Computed values

Within harmonic transition-state theory on optB88-vdW//rev-vdW-DF2, H$_{2}$O* → OH* + H* on Mo(321) already carrying 10.8 × 10¹⁴ F adatoms/cm² (slab area 1.11 × 10⁻¹⁴ cm² per cell) (remark: the same calculation in rev-vdW-DF2 missed its lab check on clean surfaces' barriers; the barrier may be too high, as the path starts above the reactants' lowest state; the layer rearranges into a higher form than its reference, and a lower one may exist) is found to have a log10(k$_{1}$/s⁻¹), forward step, T = 200 °C of 4.7, a log10(k$_{1}$/s⁻¹), forward step, T = 300 °C of 6.0, a log10(k$_{1}$/s⁻¹), forward step, T = 400 °C of 6.9, a log10 of the site-normalized backward rate constant in s⁻¹ at unit coverages, 300 °C of 0.0 and a log10 of the reactive uptake coefficient at 300 °C, excluding site blocking by the layer of -5.4.